{"compound": "a free-standing (110) film of 8 cation layers cut from monoclinic (P21/c) HfO2", "system": "in-plane lattice relaxed, with areas as cut, bare", "method": "r²SCAN+rVV10", "remark": "not checked against measurements", "mean bond length of O bound to 2 cations (at the surface) [Å]": 1.98, "mean Bader charge of O bound to 2 cations (at the surface) [e]": -1.25, "mean bond length of O bound to 3 cations (at the surface) [Å]": 2.10, "mean Bader charge of O bound to 3 cations (at the surface) [e]": -1.31}
{"compound": "freestanding SnO2 thin film with (001) surfaces and 4 cation layers derived from the orthorhombic α-PbO2-type structure (Pbcn)", "system": "indexed with a = 4.7 Å, b = 5.7 Å, c = 5.2 Å, no adsorbates", "method": "r²SCAN+rVV10", "remark": "not checked against measurements; it may have no barrier to the lower form; only metastable", "mean bond length of O bound to 2 cations (at the face with the lower vacuum level) [Å]": 1.99, "mean Bader charge of O bound to 2 cations (at the face with the lower vacuum level) [e]": -1.20, "mean bond length of O bound to 3 cations (at the face with the lower vacuum level) [Å]": 2.13, "mean Bader charge of O bound to 3 cations (at the face with the lower vacuum level) [e]": -1.27}
{"compound": "a free-standing (011) film of 5 cation layers cut from antipolar orthorhombic (Pbca) ZrO2", "system": "indexed on a 10.1 × 5.3 × 5.1 Å cell, bare", "method": "r²SCAN+rVV10", "remark": "not checked against measurements", "mean bond length of O bound to 2 cations (at the surface) [Å]": 2.02, "mean Bader charge of O bound to 2 cations (at the surface) [e]": -1.28, "mean bond length of O bound to 3 cations (at the surface) [Å]": 2.14, "mean Bader charge of O bound to 3 cations (at the surface) [e]": -1.32}
{"compound": "m-Hf0.5Zr0.5O2 (101) slab in vacuum (P21/c, 5 cation layers)", "system": "alternately stacked hafnium and zirconium planes, uncoated", "method": "r²SCAN+rVV10", "remark": "not checked against measurements", "mean bond length of O bound to 2 cations (at the face with the lower vacuum level) [Å]": 1.98, "mean Bader charge of O bound to 2 cations (at the face with the lower vacuum level) [e]": -1.26, "mean bond length of O bound to 3 cations (at the face with the lower vacuum level) [Å]": 2.12, "mean Bader charge of O bound to 3 cations (at the face with the lower vacuum level) [e]": -1.32, "mean bond length of O bound to 4 cations (at the face with the lower vacuum level) [Å]": 2.18, "mean Bader charge of O bound to 4 cations (at the face with the lower vacuum level) [e]": -1.35}
{"compound": "β-Ga2O3 film (C2/m phase, (010) orientation, free-standing, 10 cation layers)", "system": "orientation referred to a 12.2 Å × 3.0 Å × 5.8 Å cell, in-plane strain εxx = εyy = -2%, uncovered faces", "method": "r²SCAN+rVV10", "remark": "not checked against measurements", "mean bond length of O bound to 2 cations (at the surface) [Å]": 1.78, "mean Bader charge of O bound to 2 cations (at the surface) [e]": -1.22, "mean bond length of O bound to 3 cations (at the surface) [Å]": 1.92, "mean Bader charge of O bound to 3 cations (at the surface) [e]": -1.26}
{"compound": "substrate-free TiO2 film (tetragonal rutile, P42/mnm) with (001) orientation and 10 layers of cations", "system": "2 by 2 cell, each surface having taken up 12 H2O for every 84 Å²", "method": "r²SCAN+rVV10", "remark": "not checked against measurements; some molecules are loosely bound and turn easily; sensitive to the arrangement of H", "mean bond length of O bound to 2 cations (at the face with the higher vacuum level) [Å]": 1.85, "mean Bader charge of O bound to 2 cations (at the face with the higher vacuum level) [e]": -1.13, "mean bond length of OH bound to 1 cation (at the face with the higher vacuum level) [Å]": 1.91, "mean Bader charge of OH bound to 1 cation (at the face with the higher vacuum level) [e]": -0.61, "mean bond length of OH bound to 2 cations (at the face with the higher vacuum level) [Å]": 1.99, "mean Bader charge of OH bound to 2 cations (at the face with the higher vacuum level) [e]": -0.62}
{"compound": "(100)-cut slab of θ-Al2O3 (C2/m) with 5 cationic layers and vacuum on both sides", "system": "indexed with a = 11.8 Å, b = 2.9 Å, c = 5.6 Å, no adsorbates", "method": "r²SCAN+rVV10", "remark": "not checked against measurements", "mean bond length of O bound to 2 cations (at the face with the higher vacuum level) [Å]": 1.67, "mean Bader charge of O bound to 2 cations (at the face with the higher vacuum level) [e]": -1.62, "mean bond length of O bound to 3 cations (at the face with the higher vacuum level) [Å]": 1.86, "mean Bader charge of O bound to 3 cations (at the face with the higher vacuum level) [e]": -1.67, "mean bond length of O bound to 4 cations (at the face with the higher vacuum level) [Å]": 1.93, "mean Bader charge of O bound to 4 cations (at the face with the higher vacuum level) [e]": -1.69}
{"compound": "a free-standing (001) film of 13 cation layers cut from rutile (P42/mnm) GeO2", "system": "bare", "method": "r²SCAN+rVV10", "remark": "not checked against measurements", "mean bond length of O bound to 2 cations (at the surface) [Å]": 1.88, "mean Bader charge of O bound to 2 cations (at the surface) [e]": -1.17}